DFT results

When one H2 molecule in borosilicate glass with four B to 15 Si (modelled as Si30B8O72) (at one cell's bottleneck, in a ring of 7 Si and 7 O atoms, centred 2.06 Å from the nearest atom of the undisturbed glass, closest contact H to O 2.16 Å) is calculated with r2SCAN+rVV10 (remark: the glass is a bond-switching model), the length of the activated jump is 5.7 Å, the Δr_max of the glass atoms (initial to final state of the jump) is 0.3 Å, the E_m of that single hop from its higher-energy site (coarser settings) is 0.25 eV and the migration energy E_m for that individual jump from its deeper side, computed with coarser settings is 0.42 eV.
When one CO2 molecule in compacted SiO2 glass (single-cell bottleneck, ring: 10 Si + 10 O, centre to nearest atom of unperturbed glass: 1.97 Å, shortest contact: O–O 2.47 Å) is calculated with r2SCAN+rVV10 (remark: the glass is a bond-switching model), the length of the activated jump is 1.5 Å, the Δr_max of the glass atoms (initial to final state of the jump) is 0.6 Å, the E_m of that single hop from its higher-energy site (coarser settings) is 0.22 eV and the migration energy E_m for that individual jump from its deeper side, computed with coarser settings is 0.45 eV.
We ran r2SCAN+rVV10 on one NH3 molecule in amorphous SiBCN (hydrogen content 8 at.%, cell composition Si₂₈B₂₄N₅₄C₈H₁₀) (at one cell's bottleneck, in a ring of 4 Si, 5 B and 9 N atoms, centred 1.65 Å from the nearest atom of the undisturbed glass, closest contact N to H 1.84 Å) (remark: the glass is a bond-switching model; for the intact gas, which may also react with the glass; a lower path may be missing) and found that its length of the activated jump is 2.5 Å, its Δr_max of the glass atoms (initial to final state of the jump) is 0.4 Å, its E_m of that single hop from its higher-energy site (coarser settings) is 0.00 eV and its migration energy E_m for that individual jump from its deeper side, computed with coarser settings is 0.88 eV.
When one CH4 molecule in amorphous Si4O5N2 network (site: one cell's bottleneck, ring: 6 Si, 1 N, 5 O, center to nearest atom of undisturbed glass: 1.97 Å, shortest contact: H–N 2.04 Å) is calculated with r2SCAN+rVV10 (remark: a learned potential made the glass), the length of the activated jump is 7.5 Å, the Δr_max of the glass atoms (initial to final state of the jump) is 0.2 Å, the E_m of that single hop from its higher-energy site (coarser settings) is 2.60 eV and the migration energy E_m for that individual jump from its deeper side, computed with coarser settings is 3.13 eV.
We ran r2SCAN+rVV10 on one Ar atom in SiO2 glass with six Si atoms per OH group (represented by Si36O75H6) (at one cell's limiting aperture, a ring window of 12 Si and 12 O atoms, centered 2.28 Å from the closest atom of the undeformed glass, nearest contact Ar–O 2.77 Å) (remark: the glass is a bond-switching model) and found that its length of the activated jump is 3.8 Å, its Δr_max of the glass atoms (initial to final state of the jump) is 1.0 Å, its E_m of that single hop from its higher-energy site (coarser settings) is 0.07 eV and its migration energy E_m for that individual jump from its deeper side, computed with coarser settings is 0.66 eV.
We ran r2SCAN+rVV10 on one H2 molecule in a-SiCN:H (39 at.% H, Si36N22C28H54) (bottleneck of one supercell, Si12C5N7 ring, centered 1.75 Å from the nearest atom of the pristine host, shortest guest–host distance 1.87 Å for H···H) (remark: the glass is a bond-switching model) and found that its length of the activated jump is 6.4 Å, its Δr_max of the glass atoms (initial to final state of the jump) is 0.1 Å, its E_m of that single hop from its higher-energy site (coarser settings) is 0.73 eV and its migration energy E_m for that individual jump from its deeper side, computed with coarser settings is 0.77 eV.
When one H2 molecule in amorphous Al2SiO5 network (closest guest–host pair H···O at 1.90 Å, in one cell's bottleneck, bounded by a ring of 5 Al, 1 Si and 6 O and centred 1.75 Å from the nearest atom of the glass without the guest) is calculated with r2SCAN+rVV10 (remark: a learned potential made the glass), the length of the activated jump is 4.7 Å, the Δr_max of the glass atoms (initial to final state of the jump) is 0.2 Å, the E_m of that single hop from its higher-energy site (coarser settings) is 0.71 eV and the migration energy E_m for that individual jump from its deeper side, computed with coarser settings is 0.95 eV.
When one Ne atom in hydrogenated amorphous silicon carbonitride (SiCN:H) with 21% H (modelled as Si46N32C26H28) (at one cell's bottleneck, in a ring of 8 Si, 4 C and 4 N atoms, centred 1.64 Å from the nearest atom of the undisturbed glass, closest contact Ne to H 1.97 Å) is calculated with r2SCAN+rVV10 (remark: the glass is a bond-switching model; the top is approximate, as no saddle converged), the length of the activated jump is 6.0 Å, the Δr_max of the glass atoms (initial to final state of the jump) is 0.2 Å, the E_m of that single hop from its higher-energy site (coarser settings) is 0.30 eV and the migration energy E_m for that individual jump from its deeper side, computed with coarser settings is 0.88 eV.
When one He atom in amorphous GeS2 network (diffusion bottleneck in a single cell, its center 2.49 Å from the closest atom of the guest-free glass, closest contact d(He–S) = 2.69 Å) is calculated with r2SCAN+rVV10 (remark: a learned potential made the glass), the length of the activated jump is 4.2 Å, the Δr_max of the glass atoms (initial to final state of the jump) is 0.3 Å, the E_m of that single hop from its higher-energy site (coarser settings) is 0.09 eV and the migration energy E_m for that individual jump from its deeper side, computed with coarser settings is 0.24 eV.
When one Ar atom in amorphous AlN network (at the bottleneck of one cell, in a ring of 5 Al and 5 N atoms, centered 1.34 Å from the nearest atom of the unperturbed glass, shortest contact Ar–Al 2.21 Å) is calculated with r2SCAN+rVV10 (remark: a learned potential made the glass; bonds of the glass change; a lower path may be missing), the length of the activated jump is 3.4 Å, the Δr_max of the glass atoms (initial to final state of the jump) is 0.9 Å, the E_m of that single hop from its higher-energy site (coarser settings) is 1.74 eV and the migration energy E_m for that individual jump from its deeper side, computed with coarser settings is 1.95 eV.
We ran r2SCAN+rVV10 on one triplet O2 molecule in carbon-doped oxide (SiCOH) with one CH3 for every three Si (amorphous Si30C10O55H30 model) (at the limiting constriction of one model cell, a ring with 8 Si and 8 O, centered 1.38 Å from the closest atom of the gas-free glass, tightest contact O–H at 2.36 Å) (remark: the glass is a bond-switching model; the search can miss sites where the gas takes an electron or reacts) and found that its length of the activated jump is 8.7 Å, its Δr_max of the glass atoms (initial to final state of the jump) is 0.9 Å, its E_m of that single hop from its higher-energy site (coarser settings) is 0.52 eV and its migration energy E_m for that individual jump from its deeper side, computed with coarser settings is 0.62 eV.
When one HF molecule in organosilicate glass (SiCOH) in porous form (methyl:Si = 2:3, cell formula Si27C18O45H54) (in the limiting constriction of one cell, whose centre lies 2.18 Å from the nearest atom of the undistorted network, shortest contact 2.25 Å for H···H) is calculated with r2SCAN+rVV10 (remark: the glass is a bond-switching model; a lower path may be missing), the length of the activated jump is 2.4 Å, the Δr_max of the glass atoms (initial to final state of the jump) is 0.6 Å, the E_m of that single hop from its higher-energy site (coarser settings) is 0.19 eV and the migration energy E_m for that individual jump from its deeper side, computed with coarser settings is 0.25 eV.
When one N2 molecule in amorphous Si2N2O network (diffusion bottleneck of a single cell, ring with 8 Si, 6 N and 2 O, center 1.54 Å from the nearest atom of the guest-free host, shortest contact d(N–O) = 2.27 Å) is calculated with r2SCAN+rVV10 (remark: a learned potential made the glass; for the intact gas, which may also react with the glass), the length of the activated jump is 4.5 Å, the Δr_max of the glass atoms (initial to final state of the jump) is 0.3 Å, the E_m of that single hop from its higher-energy site (coarser settings) is 1.75 eV and the migration energy E_m for that individual jump from its deeper side, computed with coarser settings is 3.75 eV.
We ran r2SCAN+rVV10 on one NH3 molecule in fluorinated silicate glass (SiOF) containing 7 at.% F (Si36F8O68 cell) (at one cell's limiting aperture, a ring window of 8 Si and 8 O atoms, centered 1.71 Å from the closest atom of the undeformed glass, nearest contact H–O 2.15 Å) (remark: the glass is a bond-switching model; a lower path may be missing) and found that its length of the activated jump is 2.5 Å, its Δr_max of the glass atoms (initial to final state of the jump) is 1.1 Å, its E_m of that single hop from its higher-energy site (coarser settings) is 0.06 eV and its migration energy E_m for that individual jump from its deeper side, computed with coarser settings is 0.82 eV.
We ran r2SCAN+rVV10 on one N2 molecule in amorphous HfSiO4 network (closest guest–host pair N···O at 2.46 Å, in one cell's bottleneck, bounded by a ring of 2 Hf, 6 Si and 8 O and centred 1.5 Å from the nearest atom of the glass without the guest) (remark: a learned potential made the glass; bonds of the glass change) and found that its length of the activated jump is 4.5 Å, its Δr_max of the glass atoms (initial to final state of the jump) is 0.2 Å, its E_m of that single hop from its higher-energy site (coarser settings) is 0.79 eV and its migration energy E_m for that individual jump from its deeper side, computed with coarser settings is 0.80 eV.
We ran r2SCAN+rVV10 on one H2 molecule in organosilicate glass (SiCOH) with CH2 as a quarter of its bridges (modelled as Si32C16O48H32) (at one cell's bottleneck, centred 1.87 Å from the nearest atom of the undisturbed glass, closest contact H to H 1.93 Å) (remark: the glass is a bond-switching model) and found that its length of the activated jump is 4.3 Å, its Δr_max of the glass atoms (initial to final state of the jump) is 0.1 Å, its E_m of that single hop from its higher-energy site (coarser settings) is 0.14 eV and its migration energy E_m for that individual jump from its deeper side, computed with coarser settings is 0.18 eV.
When one CO molecule in phosphosilicate glass with one P to eight Si (modelled as Si32P4O74) (at one cell's bottleneck, in a ring of 9 Si, 1 P and 10 O atoms, centred 2.13 Å from the nearest atom of the undisturbed glass, closest contact C to O 2.47 Å) is calculated with r2SCAN+rVV10 (remark: the glass is a bond-switching model), the length of the activated jump is 6.6 Å, the Δr_max of the glass atoms (initial to final state of the jump) is 0.2 Å, the E_m of that single hop from its higher-energy site (coarser settings) is 0.62 eV and the migration energy E_m for that individual jump from its deeper side, computed with coarser settings is 0.97 eV.
We ran r2SCAN+rVV10 on one CO molecule in hydrogenated a-Si containing 10 atomic percent hydrogen (represented by H12Si108) (bottleneck site of one cell, centred 1.27 Å from the nearest atom of the original gas-free glass, encircled by 11 Si ring atoms, nearest contact carbon to hydrogen at 2.22 Å) (remark: a learned potential made the glass; for the intact gas, which may also react with the glass; the gas is partly an ion, which semilocal DFT favours) and found that its length of the activated jump is 1.9 Å, its Δr_max of the glass atoms (initial to final state of the jump) is 0.6 Å, its E_m of that single hop from its higher-energy site (coarser settings) is 0.09 eV and its migration energy E_m for that individual jump from its deeper side, computed with coarser settings is 0.65 eV.
When one Xe atom in amorphous silicon oxycarbide with 9% C and no H (modelled as Si42C10O64) (at one cell's bottleneck, in a ring of 7 Si and 7 O atoms, centred 2.31 Å from the nearest atom of the undisturbed glass, closest contact Xe to O 2.70 Å) is calculated with r2SCAN+rVV10 (remark: the glass is a bond-switching model), the length of the activated jump is 10.2 Å, the Δr_max of the glass atoms (initial to final state of the jump) is 0.0 Å, the E_m of that single hop from its higher-energy site (coarser settings) is 2.94 eV and the migration energy E_m for that individual jump from its deeper side, computed with coarser settings is 3.06 eV.
We ran r2SCAN+rVV10 on one H2 molecule in hydrogenated amorphous silicon nitride (a-SiN:H, 20 at.% H, Si44N62H26 supercell) (at the critical doorway of a single cell, a ring made of 10 Si and 10 N, centred 1.52 Å from the nearest atom in the unperturbed glass structure, closest approach (H–H) of 1.73 Å) (remark: the glass is a bond-switching model) and found that its length of the activated jump is 4.4 Å, its Δr_max of the glass atoms (initial to final state of the jump) is 0.1 Å, its E_m of that single hop from its higher-energy site (coarser settings) is 0.52 eV and its migration energy E_m for that individual jump from its deeper side, computed with coarser settings is 0.65 eV.
We ran r2SCAN+rVV10 on one H2 molecule in BPSG dielectric containing three boron and two phosphorus atoms per 14 silicon atoms (represented by Si28B6P4O75) (bottleneck in one cell, ring of 7 Si + 1 B + 3 P + 11 O, center 2.42 Å from the closest atom of the pristine glass, closest contact d(H–O) = 2.25 Å) (remark: the glass is a bond-switching model) and found that its length of the activated jump is 4.0 Å, its Δr_max of the glass atoms (initial to final state of the jump) is 0.3 Å, its E_m of that single hop from its higher-energy site (coarser settings) is 0.14 eV and its migration energy E_m for that individual jump from its deeper side, computed with coarser settings is 0.24 eV.
We ran r2SCAN+rVV10 on one CO2 molecule in amorphous hydrogenated silicon carbide (a-SiC:H) containing 42 at.% hydrogen (Si40C44H60 model) (diffusion bottleneck in a single cell, its center 1.73 Å from the closest atom of the guest-free glass, closest contact d(O–H) = 2.02 Å) (remark: the glass is a bond-switching model; for the intact gas, which may also react with the glass) and found that its length of the activated jump is 2.5 Å, its Δr_max of the glass atoms (initial to final state of the jump) is 0.4 Å, its E_m of that single hop from its higher-energy site (coarser settings) is 0.23 eV and its migration energy E_m for that individual jump from its deeper side, computed with coarser settings is 0.38 eV.
We ran r2SCAN+rVV10 on one Ne atom in sp²-bonded amorphous BN (at one cell's limiting aperture, a ring window of 7 B and 7 N atoms, centered 1.63 Å from the closest atom of the undeformed glass, nearest contact Ne–N 2.33 Å) (remark: the glass is a bond-switching model; bonds of the glass change) and found that its length of the activated jump is 5.1 Å, its Δr_max of the glass atoms (initial to final state of the jump) is 0.2 Å, its E_m of that single hop from its higher-energy site (coarser settings) is 0.66 eV and its migration energy E_m for that individual jump from its deeper side, computed with coarser settings is 1.70 eV.
When one HCl molecule in organosilicate glass (SiCOH) with one methyl group to each Si (modelled as Si22C22O33H66) (at one cell's bottleneck, centred 1.46 Å from the nearest atom of the undisturbed glass, closest contact H to H 2.29 Å) is calculated with r2SCAN+rVV10 (remark: the glass is a bond-switching model; the top is approximate, as no saddle converged), the length of the activated jump is 3.8 Å, the Δr_max of the glass atoms (initial to final state of the jump) is 0.9 Å, the E_m of that single hop from its higher-energy site (coarser settings) is 0.21 eV and the migration energy E_m for that individual jump from its deeper side, computed with coarser settings is 0.31 eV.